According to SevenNet-0 (machine-learned potential), Y3BiO2S4 (Cm) (remark: doubtful: the cell and its end members may not have kept one structure) has a mixing energy relative to Bi2OS2 and Y2OS2 in the Ibam structure of 15.56 meV/atom.

At the r²SCAN level, YBi3O2S4 (Cm) (remark: doubtful: the cell and its end members may not have kept one structure) shows a mixing energy relative to Bi2OS2 and Y2OS2 in the Ibam structure of 8.072 meV/atom.